{"compound": "Hf3PtSe8", "space_group": "P-3m1", "system": "-0.8% biaxial strain in the (0001) plane", "method": "HSE06+D3(BJ)", "remark": "without LO-TO splitting", "highest optical phonon frequency at Γ [cm-1]": 252}
{"compound": "orthorhombic MgCd4S2Se3", "space_group": "#44", "method": "DFT (PBEsol)", "lowest optical phonon frequency at Γ (imaginary shown as negative) [cm-1]": 35.23}